Calculated properties

| Formula | Symmetry | Functional | Bulk modulus K [GPa] |
|---|---|---|---|
| stannite Ag2ZnSiS4 | - | DFT-r2SCAN | 69 |
| Mn2GaPaO6 | R3 | DFT-r2SCAN | 137 |
| Ca2PdCu2 | Immm | DFT-r2SCAN | 64 |
| Tb2RhAl3 | R-3m | DFT-r2SCAN | 103 |
| LiZrSb | P4/nmm | r2SCAN+D4 | 76 |
| Sc2GeTe4 | C2/m | DFT-r2SCAN | 37 |
| Cu7Ag | P4/mmm | DFT-r2SCAN | 152 |
| Sr4V4O11 | Pm | DFT-r2SCAN | 140 |